Calculated properties

Q: What does TASK give for oxygen at an interstitial site near the junction of orthorhombic-phase Hf$_{0.5}$Zr$_{0.5}$O$_{2}$(100) and amorphous SiO$_{2}$ (1.6 Å into the orthorhombic Hf0.5Zr0.5O2 from interface 2, bonded to 2 Hf + 1 O + 1 Zr at charge +2, bonded to 1 Hf + 2 Zr at charge -2) (remark: one site in one model; includes a wider rearrangement of the stack; the defect moves or rebonds away from this site; the same calculation in HSE06 missed its lab check)?
A: The E(0/-2) − E$_{v}$, orthorhombic Hf$_{0.5}$Zr$_{0.5}$O$_{2}$ is 1.68 eV.